{"formula": "single Ru adatom on fcc Co(111)", "xc": "RPBE", "nearest-neighbour distance to Co at the saddle point for the most facile hop [Å]": 2.31, "transition-state height above the clean surface's topmost atom, for the lowest-barrier hop [Å]": 1.82, "q_Bader(TS), lowest-barrier hop [e]": -0.11, "magnitude of the adatom's Hirshfeld spin moment at the transition state of the lowest-barrier hop [Bohr magnetons]": 2.10}